1. BaIrGa<sub>6</sub> intermetallic (P4/mmm, tetragonal): DFT (r2SCAN) bulk modulus 79 GPa
2. CsCu3TiSe4 (P21/m): r2SCAN+rVV10 bulk modulus 29 GPa
3. nickel platinum silicide NiPtSi<sub>2</sub> (Pmc2<sub>1</sub>, orthorhombic): DFT (r2SCAN) bulk modulus 187 GPa
4. calcium hafnium nitride CaHf<sub>3</sub>N<sub>4</sub> (C2/m, monoclinic): DFT (r2SCAN) bulk modulus 231 GPa
5. zinc beryllium selenide Zn<sub>3</sub>BeSe<sub>4</sub> (I-42m, tetragonal): r2SCAN+rVV10 bulk modulus 71 GPa
6. AuCu3-type YbIn<sub>3</sub>: DFT (r2SCAN) bulk modulus 52 GPa
7. Fe<sub>6</sub>Ga<sub>2</sub>Al intermetallic (P-3m1, trigonal): DFT (r2SCAN) bulk modulus 145 GPa
8. ZrHSe (P-6m2, hexagonal): r2SCAN+rVV10 bulk modulus 122 GPa
9. cadmium beryllium sulfide CdBeS<sub>2</sub> (Pna2<sub>1</sub>, orthorhombic): DFT (PBEsol) bulk modulus 77 GPa
10. BaSr2UN4 (Fmm2): DFT (r2SCAN) bulk modulus 77 GPa
11. ZrCu<sub>2</sub>Al<sub>5</sub> intermetallic (I4/mmm, tetragonal): DFT (r2SCAN) bulk modulus 121 GPa
12. DyCuSn<sub>2</sub> intermetallic (P4/nmm, tetragonal): DFT (r2SCAN) bulk modulus 72 GPa
13. titanium vanadium carbide TiV<sub>2</sub>C (P4/nmm, tetragonal): DFT (r2SCAN) bulk modulus 188 GPa
14. forsterite (magnesium orthosilicate) (Pnma, orthorhombic): r2SCAN+U bulk modulus 132 GPa [experiment: bulk modulus 128.8 GPa (forsterite, 298 K, adiabatic, resonance ultrasonic spectroscopy)]
15. Ga<sub>3</sub>SiCN<sub>3</sub> (Pm, monoclinic): DFT (r2SCAN) bulk modulus 205 GPa
16. Sb<sub>2</sub>AsS<sub>2</sub> (C2/m, monoclinic): DFT (r2SCAN) bulk modulus 26 GPa